Simulation summary

We ran r2SCAN on palmierite-type Sr$_3$(PO$_4$)$_2$ and found that its electron band mass is 0.48 m₀.
When tetragonal Rb$_2$MgSnTe$_4$ (I$\bar{4}$2m, no. 121) is calculated with r2SCAN+rVV10, the electron band mass is 0.44 m₀.
When triclinic C$_7$H$_{12}$N$_2$O$_2$ (P$\bar{1}$, no. 2) is calculated with r2SCAN+rVV10, the electron band mass is 4.70 m₀.
We ran r2SCAN+U on rhombohedral Ni$_2$ZrSnO$_6$ (R3, no. 146) and found that its electron band mass is 0.58 m₀.
When Mg3Mo2O8(OH)2 (P21/c) is calculated with r2SCAN, the electron band mass is 14.00 m₀.
We ran r2SCAN on rhombohedral NiSc$_7$Cl$_{12}$ (R$\bar{3}$, no. 148) and found that its electron band mass is 2.30 m₀.
When monoclinic CsAuSe$_3$ (C2/c, no. 15) is calculated with r2SCAN+rVV10, the electron band mass is 0.41 m₀.
We ran r2SCAN+U on tetragonal BaYCuCoO$_5$ (P4mm, no. 99) and found that its electron band mass is 1.00 m₀.
When cubic CaCrF$_6$ (Fm$\bar{3}$m, no. 225) is calculated with r2SCAN+U, the electron band mass is 8.80 m₀.
When orthorhombic MnAlF$_5$ (Cmcm, no. 63) is calculated with r2SCAN+U, the electron band mass is 0.65 m₀.
We ran r2SCAN on triclinic BaYMnS$_4$ (P$\bar{1}$, no. 2) and found that its electron band mass is 1.70 m₀.
We ran r2SCAN on monoclinic GdCd$_4$O(BO$_3$)$_3$ (Cm, no. 8) and found that its electron band mass is 0.41 m₀.
We ran r2SCAN on monoclinic LaOsO$_5$ (C2/c, no. 15) and found that its electron band mass is 2.30 m₀.
We ran r2SCAN+rVV10 on Tl3YSc2Se6 (C2/m) and found that its electron band mass is 1.10 m₀.
When rhombohedral SrPbU$_2$O$_8$ (R$\bar{3}$m, no. 166) is calculated with r2SCAN, the electron band mass is 4.10 m₀.
We ran r2SCAN on As2O5 (P212121) and found that its electron band mass is 0.42 m₀.
We ran r2SCAN on rhombohedral Ca$_3$BiRu$_4$O$_{14}$ (R$\bar{3}$m, no. 166) and found that its electron band mass is 1.40 m₀.
When tetragonal ordered NaI$_{0.2}$Cl$_{0.8}$ (I4/m, no. 87) is calculated with r2SCAN+rVV10, the electron band mass is 0.38 m₀.
We ran r2SCAN+rVV10 on cubic Fr$_6$BaCl$_8$ (Fm$\bar{3}$m, no. 225) and found that its electron band mass is 0.42 m₀.
When Cs2TlAs (Amm2) is calculated with r2SCAN+rVV10, the electron band mass is 0.79 m₀.
When orthorhombic Y$_2$ZrS$_5$ (Cmcm, no. 63) is calculated with r2SCAN+rVV10, the electron band mass is 1.10 m₀.
We ran r2SCAN+rVV10 on K2CaCl4 (Pbam) and found that its electron band mass is 0.54 m₀.
When orthorhombic Gd$_3$BiO$_4$Br$_4$ (Amm2, no. 38) is calculated with r2SCAN+rVV10, the electron band mass is 11.00 m₀.
We ran r2SCAN on Cs3Tl(SO4)2 (P-3m1) and found that its electron band mass is 0.61 m₀.
When β-PdCl2 (R-3) is calculated with r2SCAN+rVV10, the electron band mass is 2.20 m₀.
When FrKAu2 (Amm2) is calculated with r2SCAN, the electron band mass is 0.20 m₀.
We ran r2SCAN+rVV10 on orthorhombic RbYZnSe$_3$ (Cmcm, no. 63) and found that its electron band mass is 0.60 m₀.
When PbHf(AsO4)2 (C2/m) is calculated with r2SCAN, the electron band mass is 0.71 m₀.
When tetragonal Li$_2$CaGeO$_4$ (I$\bar{4}$2m, no. 121) is calculated with r2SCAN, the electron band mass is 0.49 m₀.
We ran r2SCAN on KGeH3 (Pnma) and found that its electron band mass is 0.90 m₀.
When monoclinic Ag2Se5Sr2U (C2/m, no. 12) is calculated with r2SCAN+rVV10, the electron band mass is 6.90 m₀.
We ran r2SCAN on RbSeO2F (P21/m) and found that its electron band mass is 1.30 m₀.